Computed values

aqueous-phase Si–N bond breaking by H3PO4 in silicon nitride modeled by the Si(NH2)3-NHSiF3 cluster, 1 M etchant, 3 more waters treated explicitly, associative channel
functional: LC-ωPBE-D3(BJ)/SMD//B3LYP-D4
remark: this method missed its lab check
Gibbs energy ΔG at 25 °C of the third intermediate (an adduct) referenced to infinitely separated reactants: -14.6 kJ/mol
free energy of the Si–N bond-breaking transition state TS4 relative to the isolated reactants at 25 °C: -8.5 kJ/mol
G(product complex) − G(separated reactants) at 25 °C: -60.9 kJ/mol

Si(111) with one H on each top Si atom, etch step (*Si)GeI3 + HF(g) → *SiH + GeI3F(g) (HF breaking the last Ge-Si back bond), surface area of 1.15 nm² per cell
functional: RPBE//r²SCAN+rVV10
remark: not checked against measurements
initial-state adsorption energy E_ads (negative values indicate binding): -0.05 eV
reaction energy from the separated reactants to the separated products: -0.54 eV
energy of the adsorbed products relative to the separated reactants, before desorption: -0.33 eV
desorption energy of the product molecule: -0.22 eV

beta-Si3N4, rhenium incorporated on the silicon sublattice, using elemental reference phases for the atomic chemical potentials
functional: r²SCAN with HSE06 band edges
remark: not checked against measurements
midgap formation energy: 6.25 eV
most stable charge state with the Fermi level at midgap: 0.00 e

the gas-phase dissociation AlHPh → AlH + Ph
functional: r²SCAN-D4//ωB97X-D3(BJ)
remark: not checked against measurements
ΔE_diss(0 K): 2.51 eV

elementary step SiF2N(CH3)2* + * → N(CH3)2* + SiF2* on tetragonal MoSi2(112) with Si termination
functional: rev-vdW-DF2
remark: not checked against measurements
reaction energy relative to isolated adsorbed species, without coadsorbate interactions: 0.50 eV

electron-impact dissociative attachment of LaCl2I gas forming LaCl2 and I⁻
functional: r²SCAN-D4//ωB97X-D3(BJ)
remark: not checked against measurements
thermodynamic threshold (T = 0 K): 0.81 eV

4H-SiC [P63mc], interstitial Zn, 4H polytype, charge +2
functional: r²SCAN
smallest eigenvalue of the on-site force-constant matrix of Zn: 21.1 eV/Å²
middle eigenvalue of the on-site force-constant matrix of Zn: 21.1 eV/Å²
maximum principal value of the onsite force-constant tensor Φii of the zinc atom: 21.2 eV/Å²

O at the asymmetric 31° grain boundary (-5 -3 4)/(-3 2 1) in θ-CuAl2, lowest arrangement found, 3.63 solute atoms per nm²
functional: r²SCAN
remark: the solute changed the boundary's structure
nearest-neighbor O-Al distance (shortest): 1.77 Å
mean Voronoi cell volume of solute O: 12.1 Å³

Mo(110)-(2×1)-O (θ = 1/2, 3-fold hollow sites), N atom (in C8H24N4Ta; bonded to 2 C and Ta, and to Mo of the surface) of reacted Ta(NMe2)5 (split into C8H24N4Ta (on Mo and O) and C2H6N (on Mo)), adsorption density 0.89 nm⁻²
functional: PBEsol ΔSCF on r²SCAN+rVV10 geometries
remark: its lab check passed, but had no case like this; other products may be lower
N 1s XPS peak position on a Fermi-referenced binding-energy scale calibrated with one measured line: 398.85 eV

gas-phase dissociative electron attachment e⁻ + Me2S2 → CH3SSCH2 + H⁻, parent molecule: dimethyl disulfide
functional: CCSD(T)//ωB97X-D3(BJ)
remark: not checked against measurements
thermodynamic threshold (T = 0 K): 3.33 eV

the gas-phase reaction Se(OEt)2 + NH3 → Se(NH2)(OEt) + EtOH
functional: transition-state theory on PBE0-D3(BJ)
remark: not checked against measurements; the barrier from the reactants' complex may be much higher
lg(k′/s⁻¹) at 200 °C and 100 Pa coreactant partial pressure, pseudo-first-order: -11.7
lg(k′/s⁻¹) at 300 °C and 100 Pa coreactant partial pressure, pseudo-first-order: -9.2
lg(k′/s⁻¹) at 400 °C and 100 Pa coreactant partial pressure, pseudo-first-order: -7.5

a-HfO2 (6.7 OH/nm²), MoO2Br2 adsorbed, A = 1.19 nm² per cell
functional: HSE06-D3(BJ)//r²SCAN+rVV10
remark: not checked against measurements; one patch of a glass that a learned potential made
molecular E_ads, negative for exothermic adsorption: -2.06 eV